Calculations on Al11Ti5 (space group P4mm, tetragonal) (+3.6% uniaxial strain along [110]) with MACE-MPA-0 (machine-learned potential) yield a volume of 16.0 Å³/atom. Calculations on Ga4TaNb3O16 (space group C2) (-2.4% uniaxial strain along [001]) with evGW0@r2SCAN yield a computed smallest direct gap of 5.263 eV. With BLYP, we obtain for CoFe4IrSi2 (space group P-4m2, tetragonal) a net magnetic moment of 1.22 μB/atom. With DFT-HSE06, we obtain for GaK3P2 (space group C2/c, monoclinic) (remark: doubtful) a hole mass (harmonic mean over directions) of 1.734 m_e. Calculations on C3Ge4Si5 (space group Pm, monoclinic) with GFN1-xTB (tight binding) yield a volume of 17.3 Å³/atom. With DFT-HSE06, we obtain for LiZn2GaS4 (space group I-42m) (-0.8% biaxial strain in the (100) plane) a computed smallest direct gap of 3.734 eV, an energy relative to the unstrained cell of 0.699 meV/atom and a mean in-plane stress, positive in tension of -0.661 GPa. Calculations on Cl5Lu2O2 (space group Cmmm, orthorhombic) (on the lattice of U2O2Cl5) with LDA+U yield a density of states within about 0.2 eV of the Fermi level of 1.799 states/eV per atom. Calculations on Al4GdIn2Y (space group P4/mmm, tetragonal) with DFT-r2SCAN yield a transverse speed of sound in a polycrystal of 3.143 km/s and an elastic Debye temperature of 373.8 K.